First-principles data

PBEsol on HSE06 bands with spin–orbit coupling predicts that ordered Sn0.125Si0.875 (P-4m2, no. 115) (+1% biaxial strain in the (001) plane) (remark: doubtful) has an electron mobility averaged over all directions at 300 K of 810.3 cm²/(V s), a mean mobility of electrons parallel to the strained plane at T = 300 K of 1173 cm²/(V s), an electron mobility perpendicular to the strained plane at 300 K of 85.74 cm²/(V s), a directionally averaged hole mobility at 300 K of 1731 cm²/(V s), a hole mobility at 300 K averaged over directions in the strained plane of 1849 cm²/(V s) and a μh,⊥ (⊥ to strained plane, T = 300 K) of 1495 cm²/(V s).